Simulation summary

crystal	symmetry	theory	bulk modulus B [GPa]
PtRu	R-3m	DFT-LDA	342